First-principles data

Within rev-vdW-DF2, MoOCl3* + Al* → MoOCl2* + AlCl* on Mo(110) (14.3 Al/nm² precoverage) (simulation cell of 1.12 nm² in the surface plane) (remark: this method missed its lab check on clean surfaces' barriers; the clean surface's value is doubtful) is found to have a change in transition-state energy from the clean surface, with both energies relative to the gas of 2.66 eV.

O vacancy in the vicinity of the a-Al2O3/a-ZrO2 interface (z = 0.1 Å into amorphous Al2O3, with z = 0 at interface 1) was studied in DFT (r2SCAN) (remark: one site in one model; shallow levels aren't counted; includes a wider rearrangement of the stack; a lower structure may be missing), where its q(EF = E_VBM), a-ZrO2 equals 2 e.

Within HSE06-D3(BJ)//r²SCAN+rVV10, the reaction Zn-O-H* + Ti(OMe)4 → Zn-O-Ti(OMe)3* + MeOH (next cycle's ligand exchange; following O-H* + ZnMe2 → O-ZnMe* + CH4 and then O-ZnMe* + H2O → O-Zn(OH)* + CH4; the grafted Zn is bonded to one O and one OH of the surface) on α-cristobalite SiO2(101) with a single-silanol density of 4.9 nm⁻² (periodic cell with a 1.63 nm² cross section) (remark: r2SCAN+rVV10 missed its lab check on barriers) is found to have an E(TS) − E(adsorbed reactants) of 0.80 eV, a TS energy relative to isolated reactants of -0.90 eV, a reverse barrier from the adsorbed products of 0.51 eV and an effective barrier with desorption included (largest climb from any state to a later one along the reaction path) of 1.06 eV.

Within DFT (r2SCAN), the F_{i}-P_{N} associate in GaN (charge +1, Cs symmetry, local vibrational mode: the 4th highest of 4, shared by the defect's F and P, in a phonon gap) is found to have a fractional contribution of the defect's fluorine atom to the kinetic energy of the mode of 0.44, a fractional contribution of the defect's phosphorus atom to the kinetic energy of the mode of 0.25, a fraction of the mode's kinetic energy on a Ga atom 1.94 Å from the defect's F atom of 0.17, a fraction of the mode's kinetic energy on a Ga atom 2.22 Å from the defect's P atom of 0.03, a fraction of the mode's kinetic energy on a Ga atom 2.21 Å from the defect's P atom of 0.03 and an angle of the mode eigenvector to the crystallographic c axis at the defect's fluorine atom of 49 deg.

An N atom (bonded to 2 H and N, and to Ta of the surface; one of 2 alike) of intact adsorbed N2H4 on bare cubic TaN(100), distorted (coverage 0.65 per nm²) was studied in PBEsol ΔSCF on r²SCAN+rVV10 geometries (remark: not checked against measurements; the thin slab distorts; the surface is metastable, as it has a lower form; the slab is probably too thin, so it may be 0.4 eV off), where its vacuum-referenced N 1s binding-energy shift (work function of the adsorbate-free surface added) vs. gas-phase N2H4 (N bonded to 2 H and N) equals -0.76 eV.

cyclo[C(CH3)(SiI2)CHCHCHCH]* dissociation to cyclo[C(CH3)(SiI)CHCHCHCH]* + I* over the Sc/Si-terminated (010) surface of ScSi (indexed with c < a < b) was studied in rev-vdW-DF2 (remark: this method missed its lab check; a pose with a barely broken bond is lower; further bonds break past the saddle), where its transition-state energy relative to the adsorbed reactant equals 0.16 eV.

Within DD-PBE0 on HSE06 geometries, the Mg_{Al}-Mg_{Al} associate in AlN (charge 0, spin 1, about Cs symmetry, nucleus: Al with 4 N at 1.86 to 1.90 Å, 1.87 Å from the atom with the most spin, mean of 2 alike) (remark: the isotropic part lacks core polarization) is found to have an isotropic hyperfine parameter a for ²⁷Al of -13.4 MHz and a b(²⁷Al) = (A∥ − A_iso)/2 of 0.45 MHz.

The H_{i}-C_{O} associate in ferroelectric orthorhombic HfO2 (charge 0, spin 1/2, on the O site with 3 Hf at a mean 2.10 Å, about C1 symmetry, nucleus: O with 3 Hf at 2.04 to 2.19 Å, 2.62 Å from the atom with the most spin) was studied in PBEsol on HSE06 geometries (remark: this charge is never the stable one; the electron may be partly the host's own), where its ¹⁷O A_iso equals -18.1 MHz, its ¹⁷O anisotropic HFCC A_aniso (A∥ = A_iso + 2A_aniso) equals -10.9 MHz, its ¹⁷O nuclear quadrupole coupling e²Qq/h equals 1.09 MHz and its spin density integrated over the atom's Voronoi cell equals 0.070 electrons.

Within harmonic transition-state theory on r²SCAN+rVV10//rev-vdW-DF2, the reaction Ir(CH2CHCHCH2)(Cp)* + O* → Ir(CH2CHCHCH)(Cp)* + OH* on Ir(100) (remark: the same calculation in rev-vdW-DF2 missed its lab check on barriers; the path may rise further; a lower path, on which other bonds change too, may exist; only an estimate, as no saddle converged) is found to have a log10 of the forward rate constant in s⁻¹ at 200 °C, per site at unit coverages of 5.7, a log10 of the forward rate constant in s⁻¹ at 300 °C, per site at unit coverages of 6.8, a log10 of the forward rate constant in s⁻¹ at 400 °C, per site at unit coverages of 7.6 and a log10 of the reverse reaction rate per site in s⁻¹ at unit coverages and 300 °C of -28.1.

Within DFT (r2SCAN), a Si vacancy near the interface of SiO2 on relaxed Si0.5Ge0.5(001) (8.9 Å into the Si0.5Ge0.5 from interface 2, at a site bonded to 2 Ge + 2 Si) (remark: one site in one model; a nearby site is lower; a lower state of another sort isn't counted; not converged with the cell's size; the same calculation in HSE06 missed its lab check) is found to have a U_eff (q = -2) of 0.45 eV.

Ag_{Zr} in monoclinic ZrO2 (space group P2_1/c) (M_tot = 0 μ_B at q = +1, M_tot = 1 μ_B at q = 0) was studied in DD-r²SCAN (remark: the same atoms are lower as another defect; the spin is unsure; one charge is never the lowest (negative U); one vibration describes it poorly; such values missed their lab check), where its ħω_eff, charge state q = +1, along the +1/0 configuration coordinate equals 87 meV, its S (q = 0, from the q = +1 geometry) equals 43 and its ħω_eff, charge state q = 0, along the +1/0 configuration coordinate equals 30 meV.

Hf-doped wurtzite AlN with Hf on 6.25% of cation sites and charge-compensating vacancies on 2.08% of cation sites ((0001) film, +3% biaxial strain, Al44Hf3N48 SQS cell, homogeneous polarization switching via the h-BN-like structure) was studied in r²SCAN+rVV10 (remark: not checked against measurements), where its ferroelectric switching barrier equals 163.1 meV per formula unit, its ΔE between final and initial polarization states, E_final − E_initial, with dopants kept on their original sites equals 1.3 meV per formula unit and its Ps along c (ΔP/2) equals 113.2 μC cm⁻².

Within r²SCAN ΔSCF on r²SCAN+rVV10 geometries, a C atom (bonded to 3 H and C; one of 3 alike) of intact adsorbed NEt3 on bare W(110) (coverage 0.88 per nm²) (remark: not checked against measurements) is found to have an initial-state part of the C 1s shift (relative to C bonded to 3 H and C in gaseous NEt3, after adding the adsorbate-free surface's work function) of 1.88 eV.

Within DFT (PBEsol), the band of the rock of NH2 bonded to Si (one mode per cell) at the reacting site after the step N-H* + SiMe3Cl → N-SiMe3* + HCl on β-Si3N4(0001) with surface densities of 6.0 nm⁻² for NH2 and 6.0 nm⁻² for NH (lateral cell size 1.5 nm²) (remark: such values missed their lab check in r2SCAN+rVV10; the product may have lower forms) is found to have a band position (harmonic approximation) of 869 cm^-1.

A C atom (in C5H7NiO2; bonded to O and 2 C; one of 2 alike) of the adsorbed product of the step Si-H* + Ni(acac)2 → Si-Ni(acac)* + Hacac on (2×1)-reconstructed Si(100) surface with each dimer atom capped by one H (θ = 0.85 nm⁻²) was studied in r²SCAN+rVV10 (remark: the product may have lower forms), where its carbon–oxygen bond length equals 1.28 angstrom, its smallest bonded C–C distance equals 1.39 angstrom, its maximum bond distance r_max(C–C) equals 1.50 angstrom and its height relative to the topmost heavy atom of the surface before adsorption equals 3.3 angstrom.

the gas-phase adduct of PtCl2(CO) with Cl2 preceding oxidative addition to form PtCl4(CO) (spin multiplicity 1) was studied in PBE0-D3(BJ)//ωB97X-D3(BJ) (remark: not checked against measurements), where its ΔH_298 with respect to the isolated reactants equals -74.6 kJ mol⁻¹.